Q: What does r2SCAN give for Hf2Cr3Si [R-3m]?
A: The Bader volume averaged over Hf sites is 14.5 Å3, the Bader volume averaged over Cr sites is 14.1 Å3 and the Bader volume averaged over Si sites is 17.9 Å3.

Q: What does r2SCAN+rVV10 give for RbAuPo2 [P4/mbm]?
A: The Bader volume averaged over Rb sites is 28.5 Å3, the Bader volume averaged over Au sites is 30.1 Å3 and the Bader volume averaged over Po sites is 44.0 Å3.

Q: What does r2SCAN give for Sc3Ag2Al7 [R-3m]?
A: The Bader volume averaged over Sc sites is 13.0 Å3, the Bader volume averaged over Ag sites is 24.7 Å3 and the Bader volume averaged over Al sites is 17.9 Å3.

Task: estimate the r2SCAN result for Rh5ZnB2 [Immm].
Answer: Bader volume averaged over Rh sites 14.6 Å3, Bader volume averaged over Zn sites 11.8 Å3 and Bader volume averaged over B sites 6.2 Å3

Q: What does r2SCAN give for Ca2Cu2Zn15 [R-3m]?
A: The Bader volume averaged over Ca sites is 13.8 Å3, the Bader volume averaged over Cu sites is 15.0 Å3 and the Bader volume averaged over Zn sites is 15.8 Å3.

Task: estimate the r2SCAN result for Mn3Ni12Ga [P4/mmm].
Answer: Bader volume averaged over Mn sites 10.0 Å3, Bader volume averaged over Ni sites 11.4 Å3 and Bader volume averaged over Ga sites 10.9 Å3

Q: What does r2SCAN give for La2O2(SeO3) [Pc]?
A: The Bader volume averaged over La sites is 19.5 Å3, the Bader volume averaged over Se sites is 18.3 Å3 and the Bader volume averaged over O sites is 15.6 Å3.

Q: What does r2SCAN give for Ag2PF6 [C2/c]?
A: The Bader volume averaged over Ag sites is 21.1 Å3, the Bader volume averaged over P sites is 2.1 Å3 and the Bader volume averaged over F sites is 12.9 Å3.

Q: What does r2SCAN give for SmRh2Ge2 [I4/mmm]?
A: The Bader volume averaged over Sm sites is 18.3 Å3, the Bader volume averaged over Rh sites is 18.5 Å3 and the Bader volume averaged over Ge sites is 16.7 Å3.

Task: estimate the r2SCAN+U result for TlAgPuCl6 [P-31c].
Answer: Bader volume averaged over Tl sites 33.6 Å3, Bader volume averaged over Ag sites 19.6 Å3, Bader volume averaged over Pu sites 18.1 Å3 and Bader volume averaged over Cl sites 33.4 Å3

Task: estimate the r2SCAN+rVV10 result for C9H5ClFNO2S [P2_1/c].
Answer: Bader volume averaged over F sites 14.9 Å3

Task: estimate the r2SCAN+rVV10 result for K2AuAlCl6 [C2].
Answer: Bader volume averaged over K sites 21.4 Å3, Bader volume averaged over Au sites 35.8 Å3, Bader volume averaged over Al sites 4.5 Å3 and Bader volume averaged over Cl sites 34.7 Å3

Task: estimate the r2SCAN result for monoclinic BaIrO3 [C2/m].
Answer: Bader volume averaged over Ba sites 22.1 Å3, Bader volume averaged over Ir sites 11.8 Å3 and Bader volume averaged over O sites 12.1 Å3

Q: What does r2SCAN+rVV10 give for C6H12O2 [P-1]?
A: The Bader volume averaged over C sites is 8.2 Å3, the Bader volume averaged over H sites is 6.8 Å3 and the Bader volume averaged over O sites is 15.5 Å3.

Task: estimate the r2SCAN result for Ho3TaO7 [C2221].
Answer: Bader volume averaged over Ho sites 13.1 Å3, Bader volume averaged over Ta sites 8.9 Å3 and Bader volume averaged over O sites 13.7 Å3

Q: What does r2SCAN give for FeTeSe [Pmn21]?
A: The Bader volume averaged over Fe sites is 12.4 Å3, the Bader volume averaged over Te sites is 29.0 Å3 and the Bader volume averaged over Se sites is 25.6 Å3.

Q: What does r2SCAN give for Sr2Au4GaSn3 [P-4m2]?
A: The Bader volume averaged over Sr sites is 20.1 Å3, the Bader volume averaged over Au sites is 27.9 Å3, the Bader volume averaged over Ga sites is 19.1 Å3 and the Bader volume averaged over Sn sites is 23.7 Å3.

Task: estimate the r2SCAN result for CaYRh2Ga [Imm2].
Answer: Bader volume averaged over Ca sites 13.3 Å3, Bader volume averaged over Y sites 16.4 Å3, Bader volume averaged over Rh sites 25.9 Å3 and Bader volume averaged over Ga sites 18.8 Å3

Task: estimate the r2SCAN+rVV10 result for Na2SnGeCl6 [R3].
Answer: Bader volume averaged over Na sites 9.2 Å3, Bader volume averaged over Sn sites 26.4 Å3, Bader volume averaged over Ge sites 20.6 Å3 and Bader volume averaged over Cl sites 34.5 Å3

Q: What does r2SCAN give for Li5CmO5 [C2/m]?
A: The Bader volume averaged over Li sites is 3.4 Å3, the average Bader volume of Cm is 14.0 Å3 and the Bader volume averaged over O sites is 17.6 Å3.

Task: estimate the r2SCAN+U result for Ca8Mn5Ti3O24 [P4/mmm].
Answer: Bader volume averaged over Ca sites 11.7 Å3, Bader volume averaged over Mn sites 6.3 Å3, Bader volume averaged over Ti sites 6.3 Å3 and Bader volume averaged over O sites 12.0 Å3

Q: What does r2SCAN give for YbGa [Pm-3m]?
A: The Bader volume averaged over Yb sites is 17.4 Å3 and the Bader volume averaged over Ga sites is 27.8 Å3.

Task: estimate the r2SCAN+U result for Mo3O4(PO4)3 [P-1].
Answer: Bader volume averaged over Mo sites 9.5 Å3, Bader volume averaged over P sites 2.7 Å3 and Bader volume averaged over O sites 15.8 Å3

Task: estimate the r2SCAN result for RbPaPuO6 [Imma].
Answer: Bader volume averaged over Rb sites 33.0 Å3, Bader volume averaged over Pa sites 15.9 Å3, Bader volume averaged over Pu sites 13.9 Å3 and Bader volume averaged over O sites 17.8 Å3

Q: What does r2SCAN+U give for LiFe(AsO4)(CO3) [P1]?
A: The Bader volume averaged over Li sites is 3.3 Å3, the Bader volume averaged over Fe sites is 7.5 Å3, the Bader volume averaged over C sites is 3.2 Å3, the Bader volume averaged over As sites is 7.7 Å3 and the Bader volume averaged over O sites is 16.3 Å3.

Task: estimate the r2SCAN result for Ba3Ga4Sn4 [Immm].
Answer: Bader volume averaged over Ba sites 30.0 Å3, Bader volume averaged over Ga sites 25.6 Å3 and Bader volume averaged over Sn sites 33.8 Å3

Q: What does r2SCAN+rVV10 give for C5H6CoO4 [P2/c]?
A: The Bader volume averaged over Co sites is 11.1 Å3, the Bader volume averaged over H sites is 6.1 Å3, the Bader volume averaged over C sites is 7.1 Å3 and the Bader volume averaged over O sites is 15.5 Å3.

Q: What does r2SCAN+rVV10 give for C16H12CoN2O6 [P2_1/c]?
A: The Bader volume averaged over N sites is 21.6 Å3, the Bader volume averaged over H sites is 4.7 Å3, the Bader volume averaged over Co sites is 9.1 Å3, the Bader volume averaged over C sites is 9.6 Å3 and the Bader volume averaged over O sites is 15.0 Å3.

Task: estimate the r2SCAN result for CaY2Cu9 [R-3m].
Answer: Bader volume averaged over Ca sites 13.1 Å3, Bader volume averaged over Y sites 15.7 Å3 and Bader volume averaged over Cu sites 15.9 Å3

Q: What does r2SCAN give for wolframite-type indium vanadate?
A: The Bader volume averaged over In sites is 11.4 Å3, the Bader volume averaged over V sites is 6.3 Å3 and the Bader volume averaged over O sites is 12.1 Å3.

Q: What does r2SCAN give for Y2Ag2In [P4/mbm]?
A: The Bader volume averaged over Y sites is 16.9 Å3, the Bader volume averaged over Ag sites is 27.1 Å3 and the Bader volume averaged over In sites is 31.1 Å3.

Task: estimate the r2SCAN+U result for Hg3CrO5 [Pca2_1].
Answer: Bader volume averaged over Hg sites 22.0 Å3, Bader volume averaged over Cr sites 6.9 Å3 and Bader volume averaged over O sites 13.8 Å3